Simulation summary

- Pd₂Si [P6̄2m, No. 189], isolated [21̄1̄0] nanowire with a diameter of 0.47 nm, made, 8 atoms per repeat, as Pd5Si3, 300 K, current along the wire: PBEsol on rescaled r2SCAN geometries (remark: not checked against measurements; partly reconstructed from the ideal cut; functionals differ widely on its moments; another spin state competes) Sharvin conductance 2.02 G₀, Sharvin conductance per unit cross section G_Sh/A 0.909 ×10¹⁵ S/m², per-area ballistic conductance ratio (G/A)/(G/A)_bulk 2.58, fraction of bulk conductivity at the same constant scattering time 2.00
- [Ba(C₄H₅O₆)(H₂O)₈]+ in aqueous media, tricapped trigonal prismatic, singlet, ligand bound by 1 carboxyl O, protonated at alcohol O ×2 and carboxyl O; ligand, in any protonation state: L-tartrate: ωB97M-V/SMD//B3LYP-D4 with 12 explicit outer waters net IAO charge on the outer-sphere waters 0.22 e